r2SCAN predicts that Cl at the Σ11 (113) symmetric tilt boundary about [1-10] in fcc Rh (occupying Rh lattice sites, 1.19 solutes per nm²) has a shortest chlorine-rhodium distance of 2.34 Å, a Bader-analysis charge state of the chlorine solute (negative = electrons gained) of -0.41 e and a Δδn (normal expansion, relative to clean GB) of 0.03 Å.